crystal; system; theory; remark; intrinsic switching field from the maximum slope of the energy path, forward [MV/cm]; theoretical intrinsic coercivity from the steepest slope of the polarization-reversal path, backward [MV/cm]
Ti-doped polar orthorhombic ZrO₂ (Pca2₁) with Ti on 9.38% of cation sites; stress-free, one quasi-random Zr29Ti3O64 cell, uniform polarization reversal with oxygen crossing the cation planes, through Pbcm; r²SCAN+rVV10; "this method missed its lab check; real films switch at far lower fields"; 12.0; 12.1
Ga-substituted wurtzite Al₀.₇₅Sc₀.₂₅N (8.33% cation-site substitution); (0001) film at +2% biaxial strain, one quasi-random Al32Sc12Ga4N48 cell, uniform polarization reversal through the layered hexagonal structure; r²SCAN+rVV10; "this method missed its lab check; real films switch at far lower fields"; 19.7; 19.1
Ce-doped polar orthorhombic HfO₂ (Pca2₁) with Ce on 25% of cation sites; stress-free, one quasi-random Hf24Ce8O64 cell, uniform polarization reversal with the polar and spacer layers swapping roles; DFT-PBEsol; "the same calculation in r2SCAN+rVV10 missed its lab check; real films switch at far lower fields"; 7.4; 4.1
polar orthorhombic (Pca21) HfO2 with Ba on 3.12% of the cation sites and compensating vacancies on 1.56% of the O sites; (001) film at +1% biaxial strain, one quasi-random Hf31BaO63 cell, uniform polarization reversal with oxygen crossing the cation planes, through Pbcm; DFT-r2SCAN; "the same calculation in r2SCAN+rVV10 missed its lab check; real films switch at far lower fields"; 20.0; 18.7
HfO₂, polar orthorhombic phase (Pca21); (111) film at +1% biaxial strain, uniform polarization reversal with the polar and spacer layers swapping roles; r²SCAN+rVV10; "this method missed its lab check; real films switch at far lower fields"; 16.5; 16.4
Ce-doped polar orthorhombic Hf₀.₅Zr₀.₅O₂ (Pca2₁) with Ce on 6.25% of cation sites; (111) film at -1% biaxial strain, one quasi-random Hf15Zr15Ce2O64 cell, uniform polarization reversal through the tetragonal structure; DFT-r2SCAN; "the same calculation in r2SCAN+rVV10 missed its lab check; real films switch at far lower fields"; 10.7; 11.5
polar orthorhombic (Pca21) HfO₂ with Mg on 3.12% of the cation sites and compensating vacancies on 1.56% of the O sites; (111) film at -2% biaxial strain, one quasi-random Hf31MgO63 cell, uniform polarization reversal with oxygen crossing the cation planes, through Pbcm; DFT-PBEsol; "the same calculation in r2SCAN+rVV10 missed its lab check; real films switch at far lower fields"; 16.9; 17.6
charge-compensated Gd/Sc co-doped polar orthorhombic HfO₂ (Pca2_1) with Gd on 3.12% and Sc on 3.12% of cation sites and vacancies on 1.56% of O sites; stress-free, one quasi-random Hf30GdScO63 cell, uniform polarization reversal through the tetragonal structure; DFT (LDA); "the same calculation in r2SCAN+rVV10 missed its lab check; real films switch at far lower fields"; 14.8; 13.6